Simulation summary

[SevenNet-l3i5 (machine-learned potential)] HfZrN2 (#123): bulk modulus = 255 GPa
[SevenNet-0 (machine-learned potential)] AgNdO2 (#141): formation energy = -2.1 eV per atom